formula & space group & functional & density of states within about 0.2 eV of the Fermi level [states/eV per atom] & Drude plasma energy (mean over directions) [eV] & Drude plasma energy (in the basal plane) [eV] & Drude plasma energy (along c) [eV] & resistivity times mean free path, ρλ (mean over directions) [10⁻¹⁶ Ω m²] & resistivity times mean free path, ρλ (in the basal plane) [10⁻¹⁶ Ω m²] \\
\hline
GaAl5 & P-6m2 & GGA-PBEsol & 0.374 & 11.85 & 11.42 & 12.68 & 5.242 & 5.592 \\